Q: What does DFT-HSE06 give for Mo2GaC in C2/m?
A: The density of states within about 0.2 eV of the Fermi level is 0.689 states/eV per atom and the mean Fermi velocity is 4.079 10⁵ m/s.

Task: estimate the DFT-HSE06 result for rhodium metal (Rh) in I4/mmm.
Answer: density of states within about 0.2 eV of the Fermi level 0.729 states/eV per atom and mean Fermi velocity 10.31 10⁵ m/s

Q: What does DFT-r2SCAN give for PtAl4Sn intermetallic in P4/mmm (lattice parameters set to PtAl4Ge values)?
A: The density of states within about 0.2 eV of the Fermi level is 0.194 states/eV per atom, the Drude plasma energy (mean over directions) is 4.054 eV, the Drude plasma energy (in the basal plane) is 4.059 eV, the Drude plasma energy (along c) is 4.045 eV, the resistivity times mean free path, ρλ (mean over directions) is 26.45 10⁻¹⁶ Ω m² and the resistivity times mean free path, ρλ (in the basal plane) is 26.44 10⁻¹⁶ Ω m².

Q: What does DFT-PBEsol give for NbSiC2 in P6_3mc?
A: The density of states within about 0.2 eV of the Fermi level is 0.434 states/eV per atom, the shear modulus (Hill average) is 81.93 GPa, the Young's modulus (Hill average) is 216.3 GPa, the elastic constant C11 is 361.7 GPa, the elastic constant C12 is 116.4 GPa and the elastic constant C13 is 113.8 GPa.

Task: estimate the DFT-r2SCAN result for NbWAl in I4mm (on the lattice of VWAl).
Answer: density of states within about 0.2 eV of the Fermi level 0.468 states/eV per atom, mean Fermi velocity 4.292 10⁵ m/s, Drude plasma energy (mean over directions) 4.163 eV, Drude plasma energy (in the basal plane) 3.994 eV, Drude plasma energy (along c) 4.481 eV and resistivity times mean free path, ρλ (mean over directions) 14.59 10⁻¹⁶ Ω m²

Q: What does DFT (LDA) give for Fe2CdSiP in I4mm (remark: doubtful: the average over energy may be far from the value at the Fermi level itself, and can even change the other way)?
A: The density of states within about 0.2 eV of the Fermi level is 0.812 states/eV per atom.

Task: estimate the mBEEF result for tantalum molybdenum silicide (Ta2MoSi2) in P4/mbm.
Answer: density of states within about 0.2 eV of the Fermi level 0.520 states/eV per atom

Task: estimate the TM result for Ti2CuAg3 intermetallic in P-6m2 (+1.5% equibiaxial strain in (11-20)) (remark: doubtful: the cell isn't fully relaxed).
Answer: density of states within about 0.2 eV of the Fermi level 0.776 states/eV per atom, energy relative to the unstrained cell 4.569 meV/atom and mean in-plane stress, positive in tension 3.319 GPa

Q: What does DFT-r2SCAN give for copper sulfide (Cu3S2) in R32 (lattice parameters set to Pd3S2 values)?
A: The density of states within about 0.2 eV of the Fermi level is 1.048 states/eV per atom.

Task: estimate the DFT-HSE06 result for Zr2Al3 intermetallic in P4/m.
Answer: density of states within about 0.2 eV of the Fermi level 0.422 states/eV per atom

Task: estimate the optB86b-vdW result for NbMoSeTe3 in P3m1 (-1.5% biaxial strain in the (0001) plane).
Answer: density of states within about 0.2 eV of the Fermi level 0.673 states/eV per atom

Task: estimate the revTPSS result for VNi in P21/m.
Answer: density of states within about 0.2 eV of the Fermi level 1.220 states/eV per atom and mean Fermi velocity 2.516 10⁵ m/s

Q: What does r2SCAN+rVV10 give for TaNi2Ga intermetallic in P4/mmm (lattice parameters set to VNi2Ga values)?
A: The density of states within about 0.2 eV of the Fermi level is 0.609 states/eV per atom and the mean Fermi velocity is 4.816 10⁵ m/s.

Q: What does HISS give for tantalum nickel silicide (TaNiSi) in F-43m?
A: The density of states within about 0.2 eV of the Fermi level is 0.449 states/eV per atom, the mean Fermi velocity is 5.694 10⁵ m/s, the shear modulus (Hill average) is 90.65 GPa, the Young's modulus (Hill average) is 238.7 GPa, the elastic constant C11 is 327.5 GPa and the elastic constant C12 is 161.3 GPa.

Q: What does HISS give for Ta2Al3 intermetallic in C2/m?
A: The density of states within about 0.2 eV of the Fermi level is 0.271 states/eV per atom.

Task: estimate the AM05 result for tungsten boride (W2B3) in Imm2.
Answer: density of states within about 0.2 eV of the Fermi level 0.266 states/eV per atom

Q: What does HSEsol give for CrB-type tantalum monoboride (ε_biax = +1.6% in the (001) plane, all other strains zero)?
A: The density of states within about 0.2 eV of the Fermi level is 0.193 states/eV per atom, the mean Fermi velocity is 7.152 10⁵ m/s, the energy relative to the unstrained cell is 12.95 meV/atom and the mean in-plane stress, positive in tension is 11.28 GPa.

Task: estimate the BLYP result for In2SnBi2 intermetallic in C2/m (remark: doubtful).
Answer: density of states within about 0.2 eV of the Fermi level 0.355 states/eV per atom

Q: What does DFT-PBEsol give for Pd4ZnCuAl2 intermetallic in Cmmm?
A: The density of states within about 0.2 eV of the Fermi level is 0.302 states/eV per atom.

Q: What does BEEF-vdW give for ruthenium silicide (Ru2Si) in P-62m (lattice parameters set to Co2Si values)?
A: The density of states within about 0.2 eV of the Fermi level is 0.598 states/eV per atom.

Q: What does LDA (VWN) give for MgZrNi2 in Fm-3m?
A: The density of states within about 0.2 eV of the Fermi level is 0.706 states/eV per atom and the mean Fermi velocity is 4.594 10⁵ m/s.

Q: What does DFT-HSE06 give for SrAlPt2Ga4 intermetallic in Amm2 (lattice parameters set to SrMgPt2Ga4 values)?
A: The density of states within about 0.2 eV of the Fermi level is 0.313 states/eV per atom.

Task: estimate the DFT-r2SCAN result for Ti2PtAu intermetallic in P4/mmm (lattice parameters set to Ti2PtPd values).
Answer: density of states within about 0.2 eV of the Fermi level 0.781 states/eV per atom, mean Fermi velocity 4.388 10⁵ m/s, spin polarisation near the Fermi level 16.89 % and largest spin moment on one atom 0.736 μB

Q: What does DFT-r2SCAN give for CaLaNiCu intermetallic in Amm2?
A: The density of states within about 0.2 eV of the Fermi level is 0.731 states/eV per atom and the mean Fermi velocity is 3.507 10⁵ m/s.

Q: What does DFT-PBEsol give for TbNbSi in P4/nmm?
A: The density of states within about 0.2 eV of the Fermi level is 2.861 states/eV per atom, the spin polarisation near the Fermi level is -75.54 % and the largest spin moment on one atom is 6.124 μB.

Task: estimate the DFT-PBEsol result for dinickel germanide (Ni2Ge) in P6_3/mmc (-2% equibiaxial strain in (0001)).
Answer: density of states within about 0.2 eV of the Fermi level 0.594 states/eV per atom, energy relative to the unstrained cell 13.89 meV/atom and mean in-plane stress, positive in tension -9.822 GPa

Q: What does DFT-PBEsol give for YGaAl2 intermetallic in P4/mmm?
A: The density of states within about 0.2 eV of the Fermi level is 0.387 states/eV per atom, the shear modulus (Hill average) is 56.45 GPa, the Young's modulus (Hill average) is 136.4 GPa, the elastic constant C11 is 159.7 GPa, the elastic constant C12 is 47.44 GPa and the elastic constant C13 is 38.37 GPa.

Task: estimate the DFT (LDA) result for BaLiIn3 intermetallic in I-4m2.
Answer: density of states within about 0.2 eV of the Fermi level 0.426 states/eV per atom

Task: estimate the DFT-PBEsol result for PbZnAsSb in Cc (lattice parameters set to ZnSnAsSb values).
Answer: density of states within about 0.2 eV of the Fermi level 0.093 states/eV per atom

Task: estimate the DFT-HSE06 result for Ti6PtGa intermetallic in Pm-3.
Answer: density of states within about 0.2 eV of the Fermi level 0.620 states/eV per atom

Q: What does WC give for WNi2 intermetallic in Immm (+1% equibiaxial strain in (001))?
A: The density of states within about 0.2 eV of the Fermi level is 0.614 states/eV per atom and the mean Fermi velocity is 4.150 10⁵ m/s.

Q: What does r2SCAN+rVV10 give for PdNiIn3 in P3m1?
A: The density of states within about 0.2 eV of the Fermi level is 0.293 states/eV per atom.